According to binary-encounter-Bethe (BEB) theory on G0W0 levels//ωB97X-D3(BJ), gaseous AlF3(NHMe2) (name: (dimethylamine)trifluoroaluminium) (remark: not checked against measurements) has a total electron-impact ionization cross section at 15 eV of 0.267 Å², a total electron-impact ionization cross section at 20 eV of 2.68 Å², a total electron-impact ionization cross section at 30 eV of 7.08 Å², a total electron-impact ionization cross section at 50 eV of 11.5 Å², a total electron-impact ionization cross section at 70 eV of 13.0 Å² and a total electron-impact ionization cross section at 100 eV of 13.4 Å².
According to binary-encounter-Bethe (BEB) theory on Hartree-Fock orbitals with an ωB97M-V threshold, gaseous N2F2 (name: difluorodiazene) (remark: not checked against measurements) has a total electron-impact ionization cross section at 15 eV of 0.0393 Å² and a total electron-impact ionization cross section at 20 eV of 0.472 Å².